Simulation summary

Crystal & System & Functional & Remark & Result \\
\hline
β-Si$_3$N$_4$(0001) surface with OH and NH densities of 6.0 and 6.0 nm⁻², respectively & reaction OH* + BuSH → SBu* + H2O (BuSH = butanethiol), 1.50 nm² cell, gas at 10 Pa & transition-state theory on r2SCAN+rVV10 & this method missed its lab check on sticking probabilities; the slab has a lower form & Arrhenius activation energy E$_a$ with the adsorbed state as initial state, T = 250 °C 2.38 eV; log10 of the first-order pre-exponential factor for reaction of the adsorbed species in s⁻¹ at 250 °C 11.1; base-10 logarithm of the unimolecular rate constant from the adsorbed state in s⁻¹ at 250 °C -11.8; base-10 logarithm of the reverse rate coefficient in s⁻¹ at 250 °C -2.0; base-10 logarithm of the reactive sticking coefficient, 250 °C -24.0 \\
OH-terminated amorphous SiO$_2$ (4.1 OH nm⁻²) & reaction O-H* + WCl5 → O-WCl4* + HCl at a full inhibitor layer of bis(dimethylamino)dimethylsilane (bound by SiMe2(NMe2)2 + H* → SiC4H12N* + C2H7N; 2.1 per nm²), less one molecule per cell,, 1.45 nm² cell, gas at 10 Pa & transition-state theory on optB88-vdW//r2SCAN+rVV10 & not checked against measurements; one patch of a glass that a learned potential made; the reference layer relaxed to a lower form; the slab has a lower form; with estimated vibrations & Arrhenius activation energy E$_a$ with the adsorbed state as initial state, T = 400 °C 0.90 eV; base-10 logarithm of the unimolecular rate constant from the adsorbed state in s⁻¹ at 400 °C 6.5; base-10 logarithm of the reverse rate coefficient in s⁻¹ at 400 °C 9.1; base-10 logarithm of the reactive sticking coefficient, 400 °C -4.1 \\
bare (0001) face of ruthenium & reaction Ru(PhEt)(Et-chd) → Ru(PhEt)* + Et-chd* (Ru(PhEt)(Et-chd) = (1-ethyl-1,4-cyclohexadiene)(ethylbenzene)ruthenium) at a full inhibitor layer of butanethiol (bound by BuSH → C4H9S* + ½ H2; 5.7 per nm²), less one molecule per cell,, 1.57 nm² cell, gas at 10 Pa & transition-state theory on r2SCAN+rVV10 & not checked against measurements; from a constrained structure, not a true saddle; with estimated vibrations & Arrhenius activation energy E$_a$ with the adsorbed state as initial state, T = 250 °C 4.98 eV; log10 of the first-order pre-exponential factor for reaction of the adsorbed species in s⁻¹ at 250 °C 15.0; base-10 logarithm of the unimolecular rate constant from the adsorbed state in s⁻¹ at 250 °C -33.0; base-10 logarithm of the reactive sticking coefficient, 250 °C -45.4 \\
pristine TiN(100) & reaction Mo(cht)(CO)3 → Mo(cht)(CO)2* + CO* (Mo(cht)(CO)3 = tricarbonyl(cycloheptatriene)molybdenum) at a full inhibitor layer of butylphosphonic acid (bound by BuPO3H2 → PC4H10O3* + ½ H2; 5.6 per nm²), 1.78 nm² cell, gas at 10 Pa & transition-state theory on optB88-vdW//r2SCAN+rVV10 & not checked against measurements; a surface atom is drawn up, over an unknown barrier; from a constrained structure, not a true saddle; its electronic state is in doubt; with estimated vibrations & Arrhenius activation energy E$_a$ with the adsorbed state as initial state, T = 250 °C 9.03 eV; base-10 logarithm of the unimolecular rate constant from the adsorbed state in s⁻¹ at 250 °C -76.2; base-10 logarithm of the reactive sticking coefficient, 250 °C -89.7 \\
amorphous HfO2 with 6.7 OH per nm² & reaction benzaldehyde → benzaldehyde* (bound by its C and its O), 1.19 nm² cell, gas at 10 Pa & transition-state theory on rev-vdW-DF2//r2SCAN+rVV10 & this method missed its lab check on sticking probabilities; one patch of a glass that a learned potential made & Arrhenius activation energy E$_a$ with the adsorbed state as initial state, T = 250 °C 0.53 eV; base-10 logarithm of the unimolecular rate constant from the adsorbed state in s⁻¹ at 250 °C 7.2; base-10 logarithm of the reverse rate coefficient in s⁻¹ at 250 °C 12.9; log₁₀ of the forward reaction rate per surface site (s⁻¹) at 250 °C, back reaction ignored 3.3 \\
OH-terminated amorphous Al$_2$O$_3$ (7.2 OH nm⁻²) & reaction O-H* + hexyne → O-(hexyne·H)* (hexyne = 3-hexyne), 1.11 nm² cell, gas at 10 Pa & transition-state theory on rev-vdW-DF2//r2SCAN+rVV10 & this method missed its lab check on sticking probabilities; a lower path may exist; includes a surface proton's move; one patch of a glass that a learned potential made; the slab has a lower form & Arrhenius activation energy E$_a$ with the adsorbed state as initial state, T = 250 °C 1.45 eV; base-10 logarithm of the unimolecular rate constant from the adsorbed state in s⁻¹ at 250 °C -2.9; base-10 logarithm of the reverse rate coefficient in s⁻¹ at 250 °C 0.6; log₁₀ of the forward reaction rate per surface site (s⁻¹) at 250 °C, back reaction ignored -9.8 \\
bare (110) face of tungsten & reaction MoOCl4 → MoOCl3* + Cl* at a full inhibitor layer of butanal (bound by butanal → C4H7O* + ½ H2; 4.0 per nm²), less one molecule per cell,, 1.48 nm² cell, gas at 10 Pa & transition-state theory on rev-vdW-DF2//r2SCAN+rVV10 & not checked against measurements; from a constrained structure, not a true saddle; the inhibitors move aside, over an unknown barrier; with estimated vibrations & Arrhenius activation energy E$_a$ with the adsorbed state as initial state, T = 400 °C 0.32 eV; base-10 logarithm of the unimolecular rate constant from the adsorbed state in s⁻¹ at 400 °C 10.8; base-10 logarithm of the reverse rate coefficient in s⁻¹ at 400 °C 9.7; log₁₀ of the forward reaction rate per surface site (s⁻¹) at 400 °C, back reaction ignored 4.1 \\
bare (111) face of copper & reaction CoCp2 → C10H9Co* + H* (by C-H scission; CoCp2 = bis(cyclopentadienyl)cobalt) at a full inhibitor layer of acetylacetone (enol) (bound by Hacac → C5H7O2* + ½ H2; 2.7 per nm²), less one molecule per cell,, 1.48 nm² cell, gas at 10 Pa & transition-state theory on rev-vdW-DF2//r2SCAN+rVV10 & not checked against measurements; the inhibitors move aside, over an unknown barrier; with estimated vibrations & Arrhenius activation energy E$_a$ with the adsorbed state as initial state, T = 250 °C 1.11 eV; base-10 logarithm of the unimolecular rate constant from the adsorbed state in s⁻¹ at 250 °C 0.5; base-10 logarithm of the reverse rate coefficient in s⁻¹ at 250 °C 5.6; base-10 logarithm of the reactive sticking coefficient, 250 °C -7.0 \\